- fcc Rh, lithium on a lattice site (Li_Rh): RPBE (remark: the same calculation in PBEsol missed its lab check) defect relaxation volume -1.7 Å³, slope of the defect formation energy versus biaxial strain in the (111) plane (tensile positive) 37 meV/%, ∂E_form/∂ε for [100] uniaxial loading with free lateral relaxation, tensile strain positive 10 meV/%
- beta-Ga2O3 in C2/m, calcium-on-gallium substitution (Ca_Ga), ground-state structure at each charge state q: hybrid DFT (HSE06) (remark: not checked against measurements) relaxation volume of the defect with charge +1, electron chemical potential at the VBM 13.8 Å³, relaxation volume in charge state +1 with the Fermi level at the conduction band minimum 21.2 Å³
- AlP in F-43m, Sc on Al's site at the intrinsic stacking fault on (111), charge 0: r2SCAN (VASP) defect relaxation volume away from the fault, in the bulk-like region 10.5 Å³
- LaSi2 in I41/amd, interstitial O: DFT (r2SCAN) ΔV_rel, 216-site supercell 9.2 Å³, d_min(defect–Si) 1.70 Å, net atomic charge of the O defect atom from Bader analysis -1.56 e
- Cu3Al in Pmmn, aluminum-on-copper antisite defect (Al_Cu), Cu(4e) site, setting with a < b: DFT (r2SCAN) ΔV_rel, 192-site supercell 3.9 Å³, d_min(defect–Cu) 2.53 Å
- zincblende Si0.5Ge0.5 in F-43m, sodium interstitial (Na_i), ordered alloy, lowest-energy configuration along the migration path: DFT (r2SCAN) (remark: not checked against measurements) relaxation volume of the defect with charge +1, electron chemical potential at the VBM 16.5 Å³, relaxation volume in charge state +1 with the Fermi level at the conduction band minimum 13.6 Å³
- BN in F-43m, interstitial O, in the lowest form on its migration path: DFT (r2SCAN) (remark: not checked against measurements) Ω_rel at q = 0 10.3 Å³
- bixbyite In2O3, defect pair of an iron-on-indium substitution and a missing indium atom (Fe_In–V_In), lowest-energy state along the hop path: hybrid DFT (HSE06) (remark: a rival form or path lies close; not checked against measurements) relaxation volume of the defect with charge -3, electron chemical potential at the VBM 3.0 Å³, relaxation volume in charge state -3 with the Fermi level at the conduction band minimum -14.9 Å³
- hexagonal close-packed Ti, zinc on a lattice site (Zn_Ti): DFT-PBEsol (remark: this method missed its lab check) defect relaxation volume -3.8 Å³, slope of the defect formation energy versus biaxial strain in the (001) plane (tensile positive) 45 meV/%, ∂E_form/∂ε for [100] uniaxial loading with free lateral relaxation, tensile strain positive 13 meV/%
- monoclinic HfO2, defect pair of a tungsten-on-hafnium substitution and a missing hafnium atom (W_Hf–V_Hf), ground-state structure at each charge state q: DFT (r2SCAN) (remark: not checked against measurements) relaxation volume of the defect with charge -2, electron chemical potential at the VBM 1.0 Å³, relaxation volume in charge state -2 with the Fermi level at the conduction band minimum -0.8 Å³, slope of defect formation energy vs. (001) biaxial tensile strain, charge state -2, Fermi level at VBM -77 meV/%, dE^f/dε under [100] uniaxial tension, charge state -2, E_F = E_V -101 meV/%
- zinc-blende InP in F-43m, Ti on In's site, in its lowest form at each charge: hybrid DFT (HSE06) relaxation volume of the defect with charge +1, electron chemical potential at the VBM -6.5 Å³, relaxation volume in charge state +1 with the Fermi level at the conduction band minimum 7.6 Å³, slope of defect formation energy vs. (001) biaxial tensile strain, charge state +1, Fermi level at VBM 26 meV/%, dE^f/dε under [110] uniaxial tension, charge state +1, E_F = E_V 13 meV/%
- wurtzite GaN in P63mc, Al on Ga's site next to interstitial F, in its lowest form at each charge: DD-r2SCAN (remark: not checked against measurements) relaxation volume of the defect with charge +1, electron chemical potential at the VBM 9.1 Å³, relaxation volume in charge state +1 with the Fermi level at the conduction band minimum 15.1 Å³, slope of defect formation energy vs. (001) biaxial tensile strain, charge state +1, Fermi level at VBM -76 meV/%, strain sensitivity of the defect formation energy under [100] uniaxial tensile stress, signed minimum over orientations (q = +1, Fermi level at VBM) -31 meV/%, upper limit over orientations of the formation energy vs. tensile strain slope, uniaxial stress along [100], charge +1, Fermi energy at the valence band edge -14 meV/%
- HfZrO4 in Pc, Fe on Hf's site, an ordered alloy, in its lowest form at each charge: hybrid DFT (HSE06) (remark: not checked against measurements) relaxation volume of the defect with charge -2, electron chemical potential at the VBM 3.6 Å³, relaxation volume in charge state -2 with the Fermi level at the conduction band minimum 0.1 Å³
- C in Fd-3m, interstitial Si, in the lowest form on its migration path: DFT (r2SCAN) (remark: this method missed its lab check) Ω_rel at q = 0 19.6 Å³
- Cu in Fm-3m, hafnium on a lattice site (Hf_Cu): DFT (r2SCAN) ΔV_rel, 216-site supercell 11.1 Å³, d_min(defect–Cu) 2.62 Å, net atomic charge of the Hf defect atom from Bader analysis 1.55 e
- alpha-quartz SiO2, technetium-on-silicon substitution (Tc_Si), ground-state structure at each charge state q: DFT (r2SCAN) (remark: not checked against measurements) relaxation volume of the defect with charge -1, electron chemical potential at the VBM 30.3 Å³, relaxation volume in charge state -1 with the Fermi level at the conduction band minimum 15.4 Å³
- diamond cubic Si, cobalt interstitial (Co_i), lowest-energy state along the hop path: DFT-PBEsol (remark: a rival form or path lies close; the same calculation in r2SCAN missed its lab check) Ω_rel at q = 0 -2.2 Å³
- monoclinic ZrO2 in P21/c, Tc on Zr's site, in its lowest form at each charge: DD-r2SCAN (remark: not checked against measurements) relaxation volume of the defect with charge +1, electron chemical potential at the VBM -7.3 Å³, relaxation volume in charge state +1 with the Fermi level at the conduction band minimum -6.9 Å³
- Rh2Si in Pnma, silicon interstitial (Si_i): DFT (r2SCAN) (remark: a host atom left its site as it relaxed; may depend on the cell's size) ΔV_rel, 192-site supercell 19.7 Å³, d_min(defect–Rh) 2.10 Å, net atomic charge of the Si defect atom from Bader analysis 1.52 e
- NiSi in Pnma, interstitial F, most stable site, F next to 1 Si and 2 Ni, host Si displaced off the lattice sites: DFT (r2SCAN) (remark: rough, from a coarse k-mesh) defect relaxation volume 14.6 Å³
- B20 CoSi in P213, magnesium-on-cobalt substitution (Mg_Co): RPBE (remark: not checked against measurements) defect relaxation volume 9.0 Å³, slope of the defect formation energy versus biaxial strain in the (001) plane (tensile positive) -141 meV/%, ∂E_form/∂ε for [100] uniaxial loading with free lateral relaxation, tensile strain positive -50 meV/%
- RuSi in Pm-3m, nickel-on-ruthenium substitution (Ni_Ru): DFT (r2SCAN) ΔV_rel, 216-site supercell -1.9 Å³, d_min(defect–Si) 2.48 Å, net atomic charge of the Ni defect atom from Bader analysis -0.23 e
- InGaZnO4 in P2/m, defect pair of a tin-on-gallium substitution and a missing oxygen atom (Sn_Ga–V_O), ordered-cation model, ground-state structure for each q: DD-r2SCAN (remark: not checked against measurements) relaxation volume of the defect with charge +1, electron chemical potential at the VBM 4.3 Å³, relaxation volume in charge state +1 with the Fermi level at the conduction band minimum 7.9 Å³, slope of defect formation energy vs. (001) biaxial tensile strain, charge state +1, Fermi level at VBM 129 meV/%, dE^f/dε under [100] uniaxial tension, charge state +1, E_F = E_V 37 meV/%
- zinc-blende GaP in F-43m, interstitial As, in the lowest form on its migration path: DFT (r2SCAN) (remark: a rival form or path lies close; not checked against measurements) relaxation volume of the defect with charge -1, electron chemical potential at the VBM 27.7 Å³, relaxation volume in charge state -1 with the Fermi level at the conduction band minimum 30.7 Å³